* orthorhombic MgCd<sub>5</sub>Te<sub>6</sub> (C222), [010]–[001] shear strain: +3%: r2SCAN lowest Γ-point phonon frequency excluding acoustic modes (imaginary reported as negative) 35.52 cm^-1